Calculated properties

r2SCAN run on near-interface Zn_Al in an a-Al2O3/a-InGaZn4O7 stack, 0.4 Å deep in the a-InGaZn4O7 layer measured from interface 1, bonded to 5 O (remark: one site in one model; shallow levels aren't counted) finished: stable charge state q at EF = EV (amorphous InGaZn4O7) = 0.00 e, thermodynamically stable charge state for EF at the a-InGaZn4O7 CBM = -1 e
TASK run on vacant O site near the boundary between non-crystalline HfO2 and non-crystalline InGaZn4O7, layer: amorphous InGaZn4O7, distance from interface 2: 5.1 Å, bonded atoms: 2 Ga + 2 Zn (remark: one site in one model; shallow levels aren't counted; the defect moves or rebonds away from this site; a lower structure may be missing) finished: stable charge state q at EF = EV (amorphous InGaZn4O7) = 2 e, thermodynamically stable charge state for EF at the a-InGaZn4O7 CBM = 0.00 e